According to r²SCAN+rVV10, In2ZrF6 (C2/m) has a mh* (6° from c) of 0.77 m₀, a hole eff. mass (6° from bc-plane normal) of 1.1 m₀ and a hole effective mass along [010] of 1.8 m₀.